DFT results

Q: What does HSE06 (on a learned potential's structures, which DFT didn't relax again where its forces were small, with any size correction from that potential's own relaxations, and in HSE06's lattice) give for MgN2Ti [No. 166] (ion: Cu, by: interstitial, directions: 1) (remark: here with no correction for the supercell's size)?
A: The lowest barrier to long-range interstitial Cu migration with the HSE06 hybrid functional is 0.91 eV.

Q: What does DFT (r2SCAN) give for Cu2O2Sr [No. 71]?
A: The ρ is 4.12 g/cm^3, the formation energy with respect to competing phases is 139 meV atom⁻¹ and the cohesive energy Ec is 4.47 eV atom⁻¹.
When Cu2O2Sr (I41/amd) is measured, the density is 5.54 g/cm³ (single crystal, X-ray density, X-ray diffraction).

Q: What does HSE06+D3 give for NaRe8Te8Se8Cl31 [P1]?
A: The theoretical E_gap is 2.02 eV.

Task: estimate the RPBE result for Ge4MgNi8Zn11 [No. 44] (remark: −0.40 eV on another face).
Answer: E_ads(O) from RPBE 0.21 eV

Q: What does r2SCANh give for CuMo7N32TcZn23 [No. 1]?
A: The magnetic moment is 0.00 Bohr magnetons per atom.

Task: estimate the DFT (r2SCAN) result for BFe2Ga2Y [No. 123].
Answer: ρ 6.67 g/cm^3, formation energy with respect to competing phases 124 meV atom⁻¹, cohesive energy Ec 4.60 eV atom⁻¹ and DOS(EF) 0.39 per eV per atom

Q: What does r2SCAN (on a learned potential's structures, which DFT didn't relax again where its forces were small, with any size correction from that potential's own relaxations) give for CLu2O5 [No. 15] (ion: Cu, by: interstitial, directions: 1) (remark: here with no correction for the supercell's size)?
A: The copper interstitial migration energy along the most favorable pathway is 2.18 eV.

Task: estimate the DFT (r2SCAN) result for hexagonal PRuZr.
Answer: heat of formation -1.20 eV atom⁻¹